compound  space group  functional  K0 [GPa]
TlMo3Se3  P63/m  r2SCAN  41